Computed values

Crystal & Space group & Case & Functional & Result \\
\hline
IrCoGa$_2$ & P4/mmm & - & OFR2 & density of states within about 0.2 eV of the Fermi level 0.318 states/eV per atom; mean Fermi velocity 5.175 10⁵ m/s; spin polarisation near the Fermi level 41.83 %; largest spin moment on one atom 0.623 μB \\
LaAuAgGe$_2$ & I-4m2 & (100) surface plane, d$_{slab}$ = 6.5 Å & r2SCAN+SOC & density of states within about 0.2 eV of the Fermi level 0.477 states/eV per atom \\